DFT results

According to r²SCAN+SOC, the SrPt2In3(110) surface in Cmcm, #63 (d_slab = 20.2 Å) (remark: doubtful: it includes the strain energy of another functional's geometry) has a surface energy per unit area of 0.85 J m⁻².
At the r²SCAN+rVV10 level, the CoNi2Au3Sn6(100) surface in C2/m, #12 (d_slab = 19.0 Å) (remark: doubtful: it includes the strain energy of another functional's geometry) shows a surface energy per unit area of 1.41 J m⁻².
According to hybrid DFT (HSE06), the beta-SrHN(010) surface (d_slab = 3.9 Å) (remark: doubtful: it includes the strain energy of another functional's geometry) has a surface energy per unit area of 0.55 J m⁻².
According to rev-vdW-DF2, the Hf3TaNb2C6(010) surface in C2/m, #12 (d_slab = 4.8 Å) (remark: doubtful: it includes the strain energy of another functional's geometry) has a surface energy per unit area of 3.81 J m⁻².
According to SevenNet-l3i5 (machine-learned potential), the (100) surface of V4Al3 in I4/mmm (6.2 Å film) has a surface energy per unit area of 2.13 J m⁻².
At the DFT (PBEsol) level, the Sr2AuN(11-20) surface in R-3m, #166 (d_slab = 7.6 Å) shows a surface energy per unit area of 0.71 J m⁻².
At the DFT (r2SCAN) level, the MgPtPd4(100) surface in Cmmm, #65 (d_slab = 5.9 Å) shows a surface energy per unit area of 1.74 J m⁻².
According to r²SCAN+SOC, the (10-10) surface of Sr6Rh2Ag in P-31m (12.7 Å film) (remark: doubtful: it includes the strain energy of another functional's geometry) has a surface energy per unit area of 0.59 J m⁻².
At the DFT (r2SCAN) level, the MgYNiCu(110) surface in F-43m, #216 (d_slab = 4.6 Å) shows a surface energy per unit area of 1.03 J m⁻².
At the DFT (r2SCAN) level, the CsReCl6(11-20) surface in R-3, #148 (d_slab = 14.0 Å) shows a surface energy per unit area of 0.06 J m⁻².
At the LDA+U level, the TiVO4(110) surface in I4_1md, #109 (d_slab = 11.4 Å) (remark: doubtful: it includes the strain energy of another functional's geometry) shows a surface energy per unit area of 1.12 J m⁻².
According to DFT (PBEsol), the CeY3S6(010) surface in P2_1/m, #11 (d_slab = 5.9 Å) has a surface energy per unit area of 0.91 J m⁻².
According to GAM, the Ag2SnS2Te(100) surface in Cmc2_1, #36 (d_slab = 18.4 Å) (remark: doubtful: it includes the strain energy of another functional's geometry) has a surface energy per unit area of 0.16 J m⁻².
According to DFT (r2SCAN), the (110) surface of Sr2AgZn in P4/mmm (8.2 Å film) has a surface energy per unit area of 0.59 J m⁻².
According to DFT (PBEsol), the Co2NiCu(11-20) surface in P3m1, #156 (d_slab = 3.7 Å) has a surface energy per unit area of 2.66 J m⁻².
At the DFT (LDA) level, the (100) surface of TlInSe in C2/m (5.4 Å film) (remark: doubtful: it includes the strain energy of another functional's geometry) shows a surface energy per unit area of 0.33 J m⁻².